Calculated properties

* LuVO3 perovskite, (1 0 0) face, t_film = 11.1 Å: HSEsol (remark: doubtful: this k-mesh is coarse for a metal) conduction band minimum below the vacuum level 2.56 eV
* Ta3WS7Se (Cm), substitutional bromine impurity at the sulfur site (Br(S)) (site 2 of 7), 1 in every 21 substituted: r2SCAN+D3(BJ) lattice parameter a 5.720 Å, unit-cell parameter b 3.302 Å, c-axis lattice parameter 24.78 Å, mean dopant-site bond length (CN = 3) 2.656 Å, relative change in volume per atom 0.767 %